Computed values

DD-PBE0 on HSE06 geometries run on monoclinic zirconia, Ca-Cl pair (Ca_Zr–Cl_O), charge -2, spin 1/2, on the O site with 3 Zr at a mean 2.09 Å, about C1 symmetry, nucleus: Zr with 6 O at 2.05 to 2.29 Å and 1 Cl at 2.47 Å, with the most spin (remark: hardly checked against measurements for such a metal; the orbital term is left out, and may be large; the isotropic part lacks core polarization) finished: axial ⁹¹Zr hyperfine coupling b (A∥ = a + 2b) = -9.84 MHz
r2SCAN on HSE06 geometries run on HfZrO4 in Pc, Si on Hf's site next to W on Hf's site, polar orthorhombic phase, Hf and Zr in alternate (001) planes, charge 0, spin 1, about C1 symmetry, nucleus: Zr with 7 O at 2.06 to 2.26 Å, 3.35 Å from the atom with the most spin (remark: hardly checked against measurements for such a metal; the isotropic part lacks core polarization; in a test radical the isotropic part was over 25% off the all-electron value) finished: axial ⁹¹Zr hyperfine coupling b (A∥ = a + 2b) = 0.35 MHz